Computed values

We ran HSE06 on K₃LiP₂O₇ (space group C222₁, #20) and found that its calculated least direct gap is 6.90 eV and its calculated band gap with spin-orbit coupling is 6.88 eV.
We ran r2SCAN on La₂Ag₃Au₄ (space group Fmmm, #69) and found that its unscreened plasma energy of free electrons is 3.92 eV, its least unscreened plasma energy over polarisations is 3.73 eV, its lowest plasmon is 9.87 eV, its plasmonic quality −ε1/ε2 at 633 nm is 0.50, its sunlight absorbed by an opaque piece is 40 % and its daylight through a 10 nm film is 37 %.
We ran r2SCAN shifted to the HSE06 gap on CaAg₂P₄O₁₂ (space group P4/nbm, #125) and found that its onset of direct absorption at 1 per μm is 5.82 eV, its calculated onset above band gap is 1.23 eV, its onset of direct absorption at 10 per μm is 7.70 eV, its direct absorption at 589 nm is 0.00 per μm and its efficiency of an ideal solar cell 0.5 μm thick by direct absorption is 0.0 %.
We ran r2SCAN on Sr2PtIn2 (space group C2/m) and found that its interband ε2 (3 eV) is 7.2 and its interband ε2 (5 eV) is 3.6.
When Rb₅Hf₂F₁₃ (space group C2/m, #12) is calculated with r2SCAN+SOC, the r2SCAN gap with the coupling is 7.02 eV.
We ran r2SCAN+rVV10 shifted to the HSE06 gap on U2H2I3Br (space group P3m1) and found that its refractive index at 589 nm (across c) is 2.76 and its refractive index at 589 nm (along c) is 2.34.
When HfTiRh₄Zn₂ (space group P4/mmm, #123) is calculated with r2SCAN, the bulk modulus is 206 GPa.
We ran r2SCAN on Sc8PSe4S3 (space group R-3m) and found that its resistivity times mean free path along worst axis is 29.7 ×10⁻¹⁶ Ω m².
We ran r2SCAN on NaBa3PdO6 (space group R-3c) and found that its mean Bader charge (Na) is 0.86 e, its mean Bader charge (Ba) is 1.55 e, its mean Bader charge (Pd) is 1.49 e and its mean Bader charge (O) is -1.17 e.
We ran r2SCAN on CaGe2 (space group P63mc) and found that its formation energy is -0.56 eV/atom.
When Mg₁₄ZrBi (space group Amm2, #38) is calculated with r2SCAN, the mean Bader basin volume (Mg) is 18.3 Å³, the mean Bader basin volume (Zr) is 60.7 Å³ and the mean Bader basin volume (Bi) is 47.1 Å³.
We ran r2SCAN on Ti₂TaRh₃ (space group P2/m, #10) and found that its resistivity times mean free path along worst axis is 17.5 ×10⁻¹⁶ Ω m².
When LaSnSb₂ (space group C222₁, #20) is calculated with r2SCAN+rVV10, the colour CIELAB (L*) is 79, the colour CIELAB (a*) is -1, the colour CIELAB (b*) is 2 and the colour CIELAB (C*) is 2.
We ran r2SCAN on Ba₃Bi₂WO₉ (space group P3̄c1, #165) and found that its mean Bader basin volume (Ba) is 23.8 Å³, its mean Bader basin volume (Bi) is 17.4 Å³, its mean Bader basin volume (W) is 8.6 Å³ and its mean Bader basin volume (O) is 14.5 Å³.
We ran r2SCAN+rVV10 on Ca₁₀Bi₃Sb₃ (space group P6̄2m, #189) and found that its mean Bader basin volume (Ca) is 17.1 Å³, its mean Bader basin volume (Bi) is 54.1 Å³ and its mean Bader basin volume (Sb) is 52.9 Å³.
When AcCr₄Se₈ (space group R3̄m, #166) is calculated with r2SCAN+rVV10, the magnetisation is 0.40 T and the spin polarisation at Fermi level is 75 %.
When SrLa₂In₆ (space group P6/mmm, #191) is calculated with r2SCAN, the elastic constant (C11) is 107 GPa, the elastic constant (C12) is 30.6 GPa, the elastic constant (C13) is 36.6 GPa, the elastic constant (C33) is 46.7 GPa and the elastic constant (C44) is 41.9 GPa.
When Hf2AgZn16 (space group R3m) is calculated with r2SCAN, the plasma frequency is 4.03 eV, the rms Fermi velocity is 6.56 ×10⁵ m/s, the resistivity times mean free path is 20.8 ×10⁻¹⁶ Ω m², the lowest plasma frequency is 3.98 eV, the highest plasma frequency is 4.12 eV and the resistivity times mean free path along best axis is 20.7 ×10⁻¹⁶ Ω m².
When CsK₃Ag₂Sb₂ (space group Pm, #6) is calculated with r2SCAN+rVV10, the electrons per atom (filled shells, Sb 5s) is 1.7, the band centre from the valence band top (filled shells, Sb 5s) is -8.02 eV, the electrons per atom (filled shells, Sb 5p) is 4.5 and the band centre from the valence band top (filled shells, Sb 5p) is -0.81 eV.
We ran r2SCAN on MgRh₆SiP₃ (space group P6̄m2, #187) and found that its plasma frequency is 2.96 eV, its rms Fermi velocity is 3.40 ×10⁵ m/s, its resistivity times mean free path is 20.9 ×10⁻¹⁶ Ω m², its lowest plasma frequency is 2.82 eV, its highest plasma frequency is 3.22 eV and its resistivity times mean free path along best axis is 17.6 ×10⁻¹⁶ Ω m².
When Ca₂PdZn₄Si₃ (space group P4̄m2, #115) is calculated with r2SCAN, the calculated band gap is 0.00 eV.
When EuAl₃AmO₇ (space group Cmm2, #35) is calculated with r2SCAN, the mean Bader charge (Eu) is 1.84 e, the mean Bader charge (Al) is 2.55 e, the mean Bader charge (Am) is 1.98 e and the mean Bader charge (O) is -1.64 e.
When Cr₃Rh₃Ir₂ (space group Immm, #71) is calculated with r2SCAN, the absorption of a small sphere in water (400 to 700 nm) is 8.4 μm²/μm³ and the absorption of a small sphere in water (700 to 1350 nm) is 2.8 μm²/μm³.
We ran r2SCAN+rVV10 on KBa4Bi3O (space group I4/mcm) and found that its nearest neighbours (Ba–O) is 2.54 Å, its nearest neighbours (Bi–Bi) is 3.06 Å, its nearest neighbours (K–Bi) is 3.58 Å and its nearest neighbours (Ba–Bi) is 3.61 Å.